CaMgP<sub>2</sub>Se<sub>6</sub> (space group P-31c)
functional: HSEsol
magnetic moment per atom: 0.0 Bohr magnetons per atom

BaSrAlRuO<sub>6</sub> (space group F-43m)
functional: DFT (r2SCAN)
magnetic moment per atom: 0.0 Bohr magnetons per atom

Tl2BaHfTe4 (space group I-42m)
functional: r²SCAN+rVV10
magnetic moment per atom: 0.0 Bohr magnetons per atom

KZrVF7 (space group Pnna)
functional: r²SCAN+U
remark: the magnetic order is undecided
magnetic moment per atom: 0.3 Bohr magnetons per atom

CsWOF5 (space group Imm2)
functional: HSE06+D3
magnetic moment per atom: 0.0 Bohr magnetons per atom

KOs<sub>2</sub>P<sub>2</sub> (space group I4/mmm)
functional: r²SCAN+rVV10
magnetic moment per atom: 0.0 Bohr magnetons per atom

LaUN<sub>2</sub> (space group R-3m)
functional: DFT (PBE)
magnetic moment per atom: 0.2 Bohr magnetons per atom

K<sub>2</sub>LiVCl<sub>6</sub> (space group C2/m)
functional: r²SCAN+U+rVV10
magnetic moment per atom: 0.0 Bohr magnetons per atom

Li<sub>4</sub>Y<sub>2</sub>GaSi (space group Pmma)
functional: DFT (PBE)
magnetic moment per atom: 0.0 Bohr magnetons per atom

SrBiCuS<sub>3</sub> (space group P4/nmm)
functional: DFT (r2SCAN)
magnetic moment per atom: 0.0 Bohr magnetons per atom

Na<sub>5</sub>Co<sub>3</sub>O<sub>8</sub> (space group P1)
functional: r²SCAN+U
magnetic moment per atom: 0.1 Bohr magnetons per atom

MgMnO(BO3) (space group P21/c)
functional: r²SCAN+U+rVV10
magnetic moment per atom: 0.0 Bohr magnetons per atom

Sr<sub>2</sub>MgSb<sub>2</sub> (space group Cmc2<sub>1</sub>)
functional: DFT (PBE)
magnetic moment per atom: 0.0 Bohr magnetons per atom

Pm<sub>2</sub>Y<sub>2</sub>S<sub>3</sub>F<sub>2</sub> (space group R-3m)
functional: r²SCAN+rVV10
remark: 4f moments left out
magnetic moment per atom: 0.0 Bohr magnetons per atom

Ti<sub>3</sub>Bi (space group Pm-3n)
functional: DFT (r2SCAN)
magnetic moment per atom: 0.7 Bohr magnetons per atom

LiBO2 (space group R-3)
functional: DFT (r2SCAN)
magnetic moment per atom: 0.0 Bohr magnetons per atom

Cu<sub>2</sub>FeSiS<sub>4</sub> (space group P-4m2)
functional: DFT (r2SCAN)
magnetic moment per atom: 0.0 Bohr magnetons per atom

YBiO<sub>2</sub>I<sub>2</sub> (space group P4mm)
functional: r²SCAN+rVV10
magnetic moment per atom: 0.0 Bohr magnetons per atom

Sr<sub>4</sub>Ag<sub>2</sub>C<sub>6</sub>Se<sub>5</sub> (space group P321)
functional: DFT (r2SCAN)
magnetic moment per atom: 0.0 Bohr magnetons per atom

KCl<sub>3</sub> (potassium trichloride) (space group C2/m)
functional: DFT (r2SCAN)
magnetic moment per atom: 0.0 Bohr magnetons per atom

cotunnite-type magnesium dihydride
functional: DFT (r2SCAN)
magnetic moment per atom: 0.0 Bohr magnetons per atom

maslovite (BiPtTe)
functional: DFT (r2SCAN)
magnetic moment per atom: 0.0 Bohr magnetons per atom

MnVO<sub>4</sub> (space group P2<sub>1</sub>/c)
functional: DFT (r2SCAN)
magnetic moment per atom: 0.7 Bohr magnetons per atom

YMnAl (space group Imma)
functional: r²SCAN+rVV10
magnetic moment per atom: 0.0 Bohr magnetons per atom

KGe<sub>2</sub>Cl<sub>5</sub> (space group I4/mcm)
functional: r²SCAN+rVV10
magnetic moment per atom: 0.0 Bohr magnetons per atom

BeB<sub>2</sub>C<sub>2</sub> (space group Pmmn)
functional: DFT (PBE)
magnetic moment per atom: 0.0 Bohr magnetons per atom

K<sub>2</sub>NaInBi<sub>2</sub> (space group Pmc2<sub>1</sub>)
functional: r²SCAN+rVV10
magnetic moment per atom: 0.0 Bohr magnetons per atom

Gd2PBr2 (space group P-3m1)
functional: r²SCAN+rVV10
magnetic moment per atom: 0.0 Bohr magnetons per atom

U<sub>5</sub>C<sub>2</sub>PS<sub>2</sub> (space group R3m)
functional: DFT (r2SCAN)
remark: the magnetic order is undecided
magnetic moment per atom: 0.3 Bohr magnetons per atom

GdLuCu2Ge2 (space group Pmn21)
functional: DFT (r2SCAN)
magnetic moment per atom: 1.2 Bohr magnetons per atom

Sr<sub>2</sub>Ni<sub>3</sub>Te<sub>2</sub>O<sub>12</sub> (space group C2)
functional: r²SCAN+U
magnetic moment per atom: 0.0 Bohr magnetons per atom

K2NiMnTe3 (space group Cm)
functional: DFT (r2SCAN)
magnetic moment per atom: 0.0 Bohr magnetons per atom